## NbTa2TiO8 in No. 71, under uniaxial strain of +3% in the [100] direction
r2SCAN results
largest Nb–ligand distance in the first coordination shell: 2.061 Å
average lateral strain: -1.072 %

## Nb2Ti2CN3 in No. 47, +2% (100) biaxial strain
PBEsol results
largest Nb–ligand distance in the first coordination shell: 2.211 Å
strain perpendicular to the (100) plane: -1.191 %